Computed values

| crystal | case | theory | remark | reaction energy (final less initial state) [eV] |
|---|---|---|---|---|
| an O vacancy near the interface of HfO2 on Si(001) | 2.7 Å into the amorphous HfO2 from interface 1, the upper (001) face of Si against HfO2, total charge 0, reaction: the O vacancy + H2 → 2 H on its cations | r2SCAN+rVV10 | one path at one site in one model; the start was held apart, and is no minimum; the H2 is bound to the site; not checked against measurements | -2.07 |
| Ga DB backed by three N atoms near the interface of SiO₂ with the polar faces of Al₀.₂₅Ga₀.₇₅N | 0.6 Å into the Al0.25Ga0.75N from interface 1, the metal face, (0001), of Al0.25Ga0.75N against SiO2, total charge 0, reaction: Ga-H + H′2 → Ga-H′ + HH′ | hybrid DFT (HSE06) | one path at one site in one model; not checked against measurements | 0.00 |
| single O vacancy near where noncrystalline Al₂O₃ meets the (112̄0) face of ZnO | 2.3 Å into the ZnO from interface 1, total charge +2, reaction: H in the O vacancy + H on a nearby anion → the vacancy + H2 | HISS | one path at one site in one model; the end was held apart, and is no minimum; the H2 is bound to the site; not checked against measurements | 1.25 |
| near-interfacial oxygen vacancy in the Al₂SiO₅/GaN(0001) system | 2.4 Å into the amorphous Al2SiO5 from interface 1, the Ga face, (0001), of GaN against Al2SiO5, total charge +1, reaction: among the atoms of Si-H-Si, a step that breaks O-Al, O-Si, O-Al and Si-H and forms O-H, Al-O and Si-Si | DFT (r2SCAN) | one path at one site in one model; the products have a lower arrangement; not checked against measurements | 0.99 |